Computed values

| Formula | Symmetry | Method | Result |
|---|---|---|---|
| PdCu2Zn8 | #44 | DFT-r2SCAN | nearest neighbours (Cu–Zn) 2.44 Å; nearest neighbours (Zn–Zn) 2.52 Å; nearest neighbours (Pd–Zn) 2.63 Å |
| Tl3CuO2 | #58 | r2SCAN+rVV10 | electron mass within layers 0.28 m_e; electron density of states mass 0.83 m_e; effective density of conduction states at 300 K 1.9e+19 per cm³; distance to the next conduction band 0.00 eV; hole mass 0.52 m_e; hole mass within layers 1.1 m_e |
| BaMnCm2S5 | #140 | DFT-HSE06 | computed band gap 2.29 eV |
| Na2MgThTe4 | #10 | r2SCAN+rVV10 | quadrupole coupling size (Th) 694 MHz; highest NQR line (Th) 205 MHz |
| Sr8As5Cl | #82 | r2SCAN+rVV10 | electron density of states mass 0.34 m_e; effective density of conduction states at 300 K 5e+18 per cm³; distance to the next conduction band 0.30 eV; hole mass 0.84 m_e; hole density of states mass 1.4 m_e; effective density of valence states at 300 K 4e+19 per cm³ |
| La3YN4 | #13 | DFT-r2SCAN | mean Bader basin volume (La) 19.6 Å³; mean Bader basin volume (Y) 14.0 Å³; mean Bader basin volume (N) 17.1 Å³ |
| Sr2Pd2Pt | Immm | DFT-r2SCAN | computed band gap 0.00 eV |
| TaMn5Al4 | #123 | DFT-r2SCAN | mean Bader charge (Ta) 0.18 e; mean Bader charge (Mn) -0.37 e; mean Bader charge (Al) 0.42 e |